RuTi [Pm-3m], V_Ti–Cl complex, Cl adjacent to 8 Ru and 5 Ti by DFT-r2SCAN (remark: not checked against measurements) -> E_b of interstitial Cl to the vacancy (no ZPE, E_b > 0 for attraction) 4.21 eV, interstitial Cl–vacancy binding energy including zero-point energy (positive = attractive) 4.26 eV
TiAlN2 [I41/amd], V_Al–Cl complex, Cl with 6 N, 3 Ti and 1 Al nearest neighbours, one Ti moved onto an Al site (Ti_Al antisite) by r²SCAN+rVV10 on rescaled r²SCAN geometries (remark: not checked against measurements; the small cell strains the interstitial, raising its energy; the lone vacancy reconstructs, with one Ti atom moved from its own site to a site of Al) -> E_b of interstitial Cl to the vacancy (no ZPE, E_b > 0 for attraction) 1.73 eV, energy released when the vacancy captures an interstitial Cl atom (positive if exothermic, with r²SCAN zero-point correction) 1.73 eV
CoSi [P213], V_Co–Cl complex, Cl adjacent to 5 Si and 2 Co by DFT-r2SCAN (remark: not checked against measurements; the small cell strains the interstitial, raising its energy) -> E_b of interstitial Cl to the vacancy (no ZPE, E_b > 0 for attraction) 3.65 eV, interstitial Cl–vacancy binding energy including zero-point energy (positive = attractive) 3.68 eV
ZrSi2 [Cmcm], V_Zr–Cl complex, Cl surrounded by 3 Zr and 7 Si, with matrix Si pushed off the regular sites by r²SCAN+rVV10 on rescaled r²SCAN geometries (remark: not checked against measurements) -> E_b of interstitial Cl to the vacancy (no ZPE, E_b > 0 for attraction) 2.30 eV, energy released when the vacancy captures an interstitial Cl atom (positive if exothermic, with r²SCAN zero-point correction) 2.31 eV
V [Im-3m], Cl at a vacancy trap site, Cl at a site neighboring 10 V by PBEsol on rescaled r²SCAN geometries (remark: not checked against measurements; run without spin, though r2SCAN would give the crystal moments) -> E_b of interstitial Cl to the vacancy (no ZPE, E_b > 0 for attraction) 2.53 eV, energy released when the vacancy captures an interstitial Cl atom (positive if exothermic, with r²SCAN zero-point correction) 2.57 eV